Calculated properties

clean (110) surface of tungsten, surface W atom (bonded to 10 W, and to 2 O of the adsorbate; 0.1 Å above the adsorbate-free surface's top heavy atom) beside reacted RuO4 (split into Ru (on W) and 4 × O (on W)), adsorption density 0.88 nm⁻² / RPBE ΔSCF on r2SCAN+rVV10 geometries (remark: its lab check passed, but had no case like this; other products may be lower) / W 4f7/2 XPS peak position on a Fermi-referenced binding-energy scale calibrated with one measured line 31.60 eV / tungsten 4f7/2 core-electron binding energy shift (ΔCEBE) from the same level in the substrate 0.21 eV